formula	symmetry	functional	calculated direct band gap with SOC [eV]
Ba2ThS4	Pbam	r2SCAN+rVV10	2.79
CaPdPt2O6	Cmmm	r²SCAN	0.66
SrHgSnS4	Ama2	r2SCAN+rVV10	2.33
SrHfSi2O7	P2_1/c	r²SCAN	5.77
Hf3Pt4Bi2Sb2	I-42m	r²SCAN	0.93
NaTlB2Cl8	R-3	r2SCAN+rVV10	5.26
Pb3UO6	Pnma	r²SCAN	1.50
BaSn2O3	Pnna	r²SCAN	1.49